Computed values

When a sheet of WTaS3Se (#8) (3L) is calculated with rVV10, the cleavage energy is 0.50 J m-2.

When the LaBa4O5(100) surface (#79) (4.3 Å slab) is calculated with WC, the WF is 0.61 eV.